Calculated properties

compound	symmetry	functional	remark	result
Al₆Ga₂Mn	P6̄2m	r2SCAN meta-GGA	-	real dielectric function ε1(633 nm) -19; imaginary part of the dielectric function at 633 nm 54
Pt₂PdMn	P4/mmm	r2SCAN meta-GGA	-	imaginary part of the dielectric constant due to interband transitions at 0.5 eV 40; imaginary part of the dielectric constant due to interband transitions at 0.75 eV 33; imaginary part of the dielectric constant due to interband transitions at 1 eV 33; imaginary part of the dielectric constant due to interband transitions at 1.25 eV 32; imaginary part of the dielectric constant due to interband transitions at 1.5 eV 30; imaginary part of the dielectric constant due to interband transitions at 2 eV 22
AgCuBaAs₂	I4̄m2	r2SCAN meta-GGA	-	density 6.93 g/cm³
Al₅Sr₅Sb	P6̄m2	r2SCAN meta-GGA	-	average volume of strontium atoms by Bader partitioning 22.3 Å3; average volume of aluminum atoms by Bader partitioning 28.8 Å3; average volume of antimony atoms by Bader partitioning 61.5 Å3
Ag₆LaSr₅	Immm	r2SCAN meta-GGA	-	ρλ product along the least favorable axis 19.9 ×10⁻¹⁶ Ω m²
Al₂Au₄Mg	P6₃/mmc	r2SCAN meta-GGA	-	optical reflectivity R at 450 nm 77 %; optical reflectivity R at 550 nm 78 %; optical reflectivity R at 633 nm 76 %; optical reflectivity R at 650 nm 76 %
La₆As₄P	Cmcm	r2SCAN+rVV10	-	average volume of lanthanum atoms by Bader partitioning 25.4 Å3; average volume of arsenic atoms by Bader partitioning 34.9 Å3; average volume of phosphorus atoms by Bader partitioning 37.9 Å3
Zr₂GaTe₄	C2/m	r2SCAN+rVV10	-	Fermi-level density of states 0.39 per eV per atom
Ca3Sn2S7	P63	r2SCAN+rVV10	-	formation energy -1.45 eV per atom
Sn₄RuNi₃La₂	P4̄m2	r2SCAN meta-GGA	-	number of 5d electrons per lanthanum atom in filled states 2.2; barycentre of the filled part of the La 5d band referenced to the Fermi energy -2.44 eV; number of 4f electrons per lanthanum atom in filled states 0.2; barycentre of the filled part of the La 4f band referenced to the Fermi energy -1.61 eV; number of 3d electrons per nickel atom in filled states 8.9; barycentre of the filled part of the Ni 3d band referenced to the Fermi energy -1.83 eV
VNb₃S₈	R3̄m	r2SCAN+rVV10	metallic, and in good metals electrons carry most of the heat	Pugh ratio (K/G) 1.77; longitudinal speed of sound 4.22 km s⁻¹; transverse wave speed cT 2.40 km s⁻¹; mean sound speed 2.67 km s⁻¹; characteristic Debye temperature Θ 293 K; minimum lattice thermal conductivity κ_min 0.69 W m-1 K-1
ZrAuRbTe₃	P2₁/m	HSE06 hybrid DFT	-	calculated minimum direct band gap 0.59 eV; calculated band gap with SOC 0.36 eV; calculated lowest direct bandgap including spin-orbit interaction 0.49 eV
Na4CdP2	R-3m	r2SCAN+rVV10 shifted to the HSE06 gap	-	refractive index at 589 nm (E ⊥ c) 2.55; refractive index for 589 nm light polarised parallel to the c-axis 3.46
Ba4ZrAs4	P42/nmc	r2SCAN+rVV10	-	energy separation between the two highest valence bands 0.00 eV
Al₃ZnNi₆	P2₁/m	r2SCAN meta-GGA	-	average volume of nickel atoms by Bader partitioning 14.4 Å3; average volume of zinc atoms by Bader partitioning 11.2 Å3; average volume of aluminum atoms by Bader partitioning 5.6 Å3
TlCr2Te4	R-3m	r2SCAN+rVV10	-	formation energy -0.40 eV per atom